Crystal; Symmetry; Theory; me* [mₑ]
As1 Br6 K1 Li2; R3̄, no. 148; PBEsol; 0.79